Calculated properties

[hybrid DFT (HSE06)] monoclinic HfO2, W–Ca complex (W(Hf)–Ca(Hf)): metastable (+1/0) charge transition level above the VBM = 0.52 eV, metastable (+1/0) charge transition level below the CBM = 5.17 eV